Compound & Space group & Case & Method & Result \\
\hline
Na3Li2Ge2S5 & P-1 & gap: G0W0 & the Bethe-Salpeter equation (on r2SCAN's bands) & binding energy of the lowest singlet exciton by the Bethe-Salpeter equation 0.380 eV; separation of the first bright exciton from the lowest singlet 0.000 meV; separation of the lowest singlet from the first that isn't dark 0.000 meV \\
Cu2ZrCl6 & P-3 & - & the Bethe-Salpeter equation (on r2SCAN's bands) & binding energy of the lowest singlet exciton by the Bethe-Salpeter equation 0.815 eV; height of the first bright exciton above the lowest singlet 0.000 meV; total oscillator strength of the first bright exciton 0.88 per nm³; height of the lowest singlet exciton above the lowest triplet 39.2 meV \\
KInBr2 & R-3m & - & the Bethe-Salpeter equation (on r2SCAN's bands) & binding energy of the lowest singlet exciton by the Bethe-Salpeter equation 0.400 eV; height of the first bright exciton above the lowest singlet 0.000 meV; separation of the lowest singlet from the first that isn't dark 0.000 meV; total oscillator strength of the first bright exciton 0.31 per nm³; best-polarised oscillator strength of the first bright exciton 0.9 per nm³ \\
In2ZrCl6 & Fm-3m & - & the Bethe-Salpeter equation (on r2SCAN's bands) & binding energy of the lowest singlet exciton by the Bethe-Salpeter equation 0.691 eV; height of the first bright exciton above the lowest singlet 208 meV; total oscillator strength of the first bright exciton 0.68 per nm³; height of the lowest singlet exciton above the lowest triplet 58.8 meV \\
Cs2NbO2N & Pnma & - & the Bethe-Salpeter equation (on r2SCAN's bands) & binding energy of the lowest singlet exciton by the Bethe-Salpeter equation 0.963 eV; height of the first bright exciton above the lowest singlet 1 meV; separation of the lowest singlet from the first that isn't dark 1 meV; total oscillator strength of the first bright exciton 2.34 per nm³; best-polarised oscillator strength of the first bright exciton 7.0 per nm³; height of the lowest singlet exciton above the lowest triplet 139.2 meV \\
GeCl3 & R-3 & - & the Bethe-Salpeter equation (on r2SCAN's bands) & binding energy of the lowest singlet exciton by the Bethe-Salpeter equation 1.597 eV; height of the first bright exciton above the lowest singlet 0.000 meV; total oscillator strength of the first bright exciton 1.63 per nm³; height of the lowest singlet exciton above the lowest triplet 900.7 meV \\
K2GeSiSe4 & I-42m & - & the Bethe-Salpeter equation (on r2SCAN's bands) & binding energy of the lowest singlet exciton by the Bethe-Salpeter equation 0.374 eV; height of the first bright exciton above the lowest singlet 0.000 meV; separation of the lowest singlet from the first that isn't dark 0.000 meV; total oscillator strength of the first bright exciton 0.71 per nm³; best-polarised oscillator strength of the first bright exciton 1.1 per nm³; height of the lowest singlet exciton above the lowest triplet 454.5 meV \\
KHgSbSe3 & P2_13 & - & the Bethe-Salpeter equation (on r2SCAN's bands) & binding energy of the lowest singlet exciton by the Bethe-Salpeter equation 0.232 eV; height of the first bright exciton above the lowest singlet 0.000 meV; separation of the lowest singlet from the first that isn't dark 0.000 meV; total oscillator strength of the first bright exciton 0.68 per nm³; best-polarised oscillator strength of the first bright exciton 0.7 per nm³; height of the lowest singlet exciton above the lowest triplet 102.2 meV \\